DFT results

Task: estimate the r²SCAN result for W substituting for Sn in A15 Mo3Sn [Pm-3n] (1 in 8).
Answer: electronic density of states near the Fermi level (within about 0.4 eV) 0.626 states/eV per atom

Q: What does HSE give for a neutral In vacancy defect (next to 2 N) in As3 In4 N1 [Amm2] (32-atom cell)?
A: The electronic density of states near the Fermi level (within about 0.4 eV) is 0.306 states/eV per atom.

Q: What does SCAN give for Ba1 In2 La3 [Pmc2_1]?
A: The electronic density of states near the Fermi level (within about 0.4 eV) is 0.971 states/eV per atom.

Task: estimate the MS-PBEl result for CsKUBr6 [F-43m] (remark: doubtful).
Answer: electronic density of states near the Fermi level (within about 0.4 eV) 0.471 states/eV per atom and spin polarization near the Fermi level 100 %

Task: estimate the GGA-PBEsol result for Ag2ZnAsSe2S2 [C2].
Answer: electronic density of states near the Fermi level (within about 0.4 eV) 0.308 states/eV per atom and Ag2ZnAsS4–Ag2ZnAsSe4 mixing energy (I-4 endmembers as reference) 3.553 meV per atom

Task: estimate the r²SCAN+SOC result for a neutral Rh-on-Au antisite defect (next to 6 Rh and 8 Zn) in Au3 Rh2 Zn4 [P-3m1] (36-atom cell).
Answer: electronic density of states near the Fermi level (within about 0.4 eV) 0.264 states/eV per atom

Task: estimate the r²SCAN+SOC result for a neutral Ge-on-Ti antisite defect (14-fold site) in Ge2 Si1 Ti5 [Fmmm] (32-atom cell).
Answer: electronic density of states near the Fermi level (within about 0.4 eV) 0.862 states/eV per atom

Task: estimate the HSE result for a neutral Zn-on-Ag antisite defect (11-fold site) in Ag5 Mg1 Zn1 [P4/mmm] (28-atom cell).
Answer: electronic density of states near the Fermi level (within about 0.4 eV) 0.263 states/eV per atom

Q: What does r²SCAN+SOC give for Pt substituting for Ag in La2AgCu3Al4 [P-4m2] (1 in 4)?
A: The electronic density of states near the Fermi level (within about 0.4 eV) is 0.589 states/eV per atom.

Q: What does GGA-PBEsol give for Fe1 Ni4 Pd3 [I4/mmm]?
A: The electronic density of states near the Fermi level (within about 0.4 eV) is 1.080 states/eV per atom, the spin polarization near the Fermi level is -47.67 % and the max. atomic spin moment m_s is 3.014 Bohr magnetons.

Q: What does r²SCAN give for Ag on the Mg site (11-fold site) in Mg3 Pt2 Sn2 [P6_3/mmc] (1 in 18)?
A: The electronic density of states near the Fermi level (within about 0.4 eV) is 0.292 states/eV per atom.

Task: estimate the DFT-LDA result for Hf3In4 [P4/mbm].
Answer: electronic density of states near the Fermi level (within about 0.4 eV) 0.707 states/eV per atom